According to r2SCAN, Ca2PtAlO6 (P2_1/c) has a mean Bader charge (Ca) of 1.60 e, a mean Bader charge (Pt) of 1.78 e, a mean Bader charge (Al) of 2.60 e and a mean Bader charge (O) of -1.26 e.
According to r2SCAN, Ba3Co4Ga4 (I-42m) has a mean Bader basin volume (Ba) of 26.1 Å³, a mean Bader basin volume (Co) of 16.4 Å³ and a mean Bader basin volume (Ga) of 23.8 Å³.
According to r2SCAN, Y3HfAl8 (R3m) has a states at the Fermi level of 0.37 per eV per atom.
At the r2SCAN level, K4NaH5 (R-3m) shows a calculated least direct gap of 3.91 eV.
According to r2SCAN, Zr3N2 (R-3m) has a reflectance (450 nm) of 46 %, a reflectance (550 nm) of 52 %, a reflectance (633 nm) of 57 % and a reflectance (650 nm) of 57 %.
At the r2SCAN level, 211 MAX phase Zr2AlC shows an interband ε2 (0.5 eV) of 25, an interband ε2 (0.75 eV) of 22, an interband ε2 (1 eV) of 21, an interband ε2 (1.25 eV) of 19, an interband ε2 (1.5 eV) of 21 and an interband ε2 (2 eV) of 14.
According to HSE06, Ba3Fe2O8 (C2/m) has a calculated least direct gap of 1.93 eV.
According to r2SCAN, Ba2Au3In4Bi (P-4m2) has a formation energy of -0.60 eV per atom.